DFT results

ωB97X-D3(BJ) gives the protonolysis reaction TaF₅(g) + HCl(g) → TaClF₄(g) + HF(g) a reaction entropy at 298 K and 1 bar of 5.7 J/(mol K) and a zero-point contribution to the reaction enthalpy of 4.3 kJ/mol.

ωB97X-D3(BJ) gives the gas-phase oxidative addition Pt(CH2CHCH2)2 + H2 → PtH2(CH2CHCH2)2 a reaction entropy at 298 K and 1 bar of -118.5 J/(mol K) and a zero-point contribution to the reaction enthalpy of 21.2 kJ/mol.

ωB97X-D3(BJ) gives the gas-phase ligand exchange Pt(acac)2 + AlCl3 → Pt(acac)Cl + Al(acac)Cl2 (acac: acetylacetonate) a reaction entropy at 298 K and 1 bar of 51.5 J/(mol K) and a zero-point contribution to the reaction enthalpy of -5.8 kJ/mol.

ωB97X-D3(BJ) (ωB97X-V for some structures) gives the gas-phase ligand exchange Ru(Me-amd)2(CO)2 + Al(CH3)3 → Ru(Me-amd)(CH3)(CO)2 + Al(Me-amd)(CH3)2 (Me-amd: N,N'-dimethylacetamidinate) a reaction entropy at 298 K and 1 bar of 6.7 J/(mol K) and a zero-point contribution to the reaction enthalpy of 5.0 kJ/mol.

ωB97X-D3(BJ) predicts that the gas-phase ligand exchange AlF3 + AlH3 → AlHF2 + AlH2F has a reaction entropy at 298 K and 1 bar of 20.8 J/(mol K) and a zero-point contribution to the reaction enthalpy of 2.3 kJ/mol.

ωB97X-D3(BJ) gives the TiF₃ + SiCl₃F abstraction channel of the gas-phase TiF₄ + SiCl₃ reaction a reaction entropy at 298 K and 1 bar of 6.6 J/(mol K) and a zero-point contribution to the reaction enthalpy of 0.1 kJ/mol.

ωB97X-D3(BJ) predicts that the gas-phase ligand exchange Ti(CH3CH(CH3)O)4 + AlH3 → TiH(CH3CH(CH3)O)3 + AlH2(CH3CH(CH3)O) has a reaction entropy at 298 K and 1 bar of 45.4 J/(mol K) and a zero-point contribution to the reaction enthalpy of 4.6 kJ/mol.

ωB97X-D3(BJ) predicts that the gas-phase abstraction pathway from Pt(CH₃)₂(CO)₂ + H to Pt(CH₂)(CH₃)(CO)₂ + H₂ has a reaction entropy at 298 K and 1 bar of 15.2 J/(mol K) and a zero-point contribution to the reaction enthalpy of -7.9 kJ/mol.

ωB97X-D3(BJ) predicts that the oxidative addition RhCl(PF₃)₂(g) + CH₄(g) → RhH(CH₃)Cl(PF₃)₂(g) has a reaction entropy at 298 K and 1 bar of -134.9 J/(mol K) and a zero-point contribution to the reaction enthalpy of -0.1 kJ/mol.

ωB97X-D3(BJ) predicts that the gas-phase reaction Hf(N(CH3)2)3Cp + Si(NH2)4 → Hf(NHSi(NH2)3)(N(CH3)2)2Cp + HN(CH3)2 (second reactant: a molecular model of an amino group; surface modeled: silicon nitride) (remark: the new group bends back onto the metal, which a surface may not allow) has a reaction entropy at 298 K and 1 bar of -25.1 J/(mol K) and a zero-point contribution to the reaction enthalpy of 7.1 kJ/mol.

ωB97X-D3(BJ) gives the protonolysis reaction SiCl₄(g) + CH₃OH(g) → SiCl₃OCH₃(g) + HCl(g) a reaction entropy at 298 K and 1 bar of 0.6 J/(mol K) and a zero-point contribution to the reaction enthalpy of -8.6 kJ/mol.

ωB97X-D3(BJ) predicts that the oxidative addition IrH(CO)₃(g) + H₂O(g) → IrH₂(OH)(CO)₃(g) has a reaction entropy at 298 K and 1 bar of -151.5 J/(mol K) and a zero-point contribution to the reaction enthalpy of 7.4 kJ/mol.

ωB97X-D3(BJ) gives the gas-phase reaction MoOF4 + C6H5OH → MoO(OC6H5)F3 + HF (second reactant: a molecular model of a phenolic hydroxyl; surface modeled: an oxidised carbon mask, or a resist) a reaction entropy at 298 K and 1 bar of -14.3 J/(mol K) and a zero-point contribution to the reaction enthalpy of -7.8 kJ/mol.

ωB97X-D3(BJ) predicts that the metathesis reaction WOCl₄ + BH₃ → WH(O)Cl₃ + BH₂Cl in the gas phase has a reaction entropy at 298 K and 1 bar of 32.4 J/(mol K) and a zero-point contribution to the reaction enthalpy of 4.3 kJ/mol.

ωB97X-D3(BJ) gives the gas-phase reaction HF + Si(NH2)4 → NH3 + SiF(NH2)3 (second reactant: a molecular model of an amino group; surface modeled: silicon nitride) a reaction entropy at 298 K and 1 bar of 26.5 J/(mol K) and a zero-point contribution to the reaction enthalpy of 2.1 kJ/mol.

ωB97X-D3(BJ) predicts that the gas-phase ligand exchange Rh(CH2CHCH2)3 + AlH(CH3)2 → RhH(CH2CHCH2)2 + Al(CH2CHCH2)(CH3)2 has a reaction entropy at 298 K and 1 bar of 21.6 J/(mol K) and a zero-point contribution to the reaction enthalpy of -0.8 kJ/mol.

ωB97X-D3(BJ) predicts that the gas-phase protolysis Pt(CH3)2(cod) + CH3OH → Pt(CH3O)(CH3)(cod) + CH4 (cod: 1,5-cyclooctadiene) has a reaction entropy at 298 K and 1 bar of -31.9 J/(mol K) and a zero-point contribution to the reaction enthalpy of -0.8 kJ/mol.

ωB97X-D3(BJ) predicts that the AlF₂ + SiH₃F abstraction channel of the gas-phase AlF₃ + SiH₃ reaction has a reaction entropy at 298 K and 1 bar of 9.3 J/(mol K) and a zero-point contribution to the reaction enthalpy of 7.2 kJ/mol.

ωB97X-D3(BJ) gives the gas-phase silylation TaF5 + SiH4 → Ta(SiH3)F4 + HF a reaction entropy at 298 K and 1 bar of 25.1 J/(mol K) and a zero-point contribution to the reaction enthalpy of 0.6 kJ/mol.

ωB97X-D3(BJ) predicts that the gas-phase reaction NH3 + Si(OH)(OSiH3)3 → H2O + Si(NH2)(OSiH3)3 (second reactant: a molecular model of a lone silanol; surface modeled: silica) has a reaction entropy at 298 K and 1 bar of -2.7 J/(mol K) and a zero-point contribution to the reaction enthalpy of -2.7 kJ/mol.

ωB97X-D3(BJ) gives the gas-phase reaction Hf(CH3)2Cp2 + SiH(OSiH3)3 → Hf(Si(OSiH3)3)(CH3)2Cp + CpH (second reactant: a molecular model of a hydride; surface modeled: silica) a reaction entropy at 298 K and 1 bar of 42.8 J/(mol K) and a zero-point contribution to the reaction enthalpy of -9.2 kJ/mol.

ωB97X-D3(BJ) predicts that the gas-phase reaction HfCp2Cl2 + Si(OH)(NH2)3 → Hf(OSi(NH2)3)Cp2Cl + HCl (second reactant: a molecular model of a silanol on nitride; surface modeled: silicon nitride) has a reaction entropy at 298 K and 1 bar of -44.7 J/(mol K) and a zero-point contribution to the reaction enthalpy of -10.5 kJ/mol.

ωB97X-D3(BJ) predicts that the gas-phase reaction SiCl(CH3)3 + SiF(OH)(OSiH3)2 → Si(CH3)3(OSiF(OSiH3)2) + HCl (second reactant: a molecular model of a silanol beside a fluoride; surface modeled: silica) has a reaction entropy at 298 K and 1 bar of -43.4 J/(mol K) and a zero-point contribution to the reaction enthalpy of -7.8 kJ/mol.

ωB97X-D3(BJ) (ωB97X-V for some structures) predicts that the gas-phase addition reaction of MoOCl₃ with BH₃ giving MoH(BH₂O)Cl₃ has a reaction entropy at 298 K and 1 bar of -165.0 J/(mol K) and a zero-point contribution to the reaction enthalpy of 15.1 kJ/mol.